First-principles data

Within HSE06 on r2SCAN geometries, an O atom (bonded to 4 In; 2.88 Å from the defect) at interstitial H (charge +1; as a hydroxyl; nearest metals In at 2.5 Å, In at 2.6 Å, In at 2.7 Å, In at 2.8 Å and In at 3.0 Å) in non-crystalline In2O3 (remark: such values missed their lab check; a learned potential made the glass) is found to have an oxygen-17 quadrupolar coupling C_Q of -1.66 MHz.